DFT results

Formula, Case, Theory, Remark, "EB(Si 2p, with defect) − EB(Si 2p, same atom without defect) [eV]", ΔEB^initial(Si 2p) vs. the same atom without the defect [eV], "Si 2p ΔBE, final-state part (with defect minus without, same atom) [eV]"
SiO2 layer on the (001) surface of silicon, Si atom (bonded to 1 O at 1.67 Å and 3 Si at 2.36 to 2.57 Å; 1.4 Å from the defect's centre; 0.6 Å into the Si from the interface) at an O vacancy (charge 0; 0.5 Å into the amorphous SiO2 from the interface) in a stack, PBEsol ΔSCF on HSE06 geometries, atoms' shifts narrowly missed their lab check; one small model of the interface; the frozen core made Si's shifts 12% too large in test molecules, -0.46, -0.13, -0.33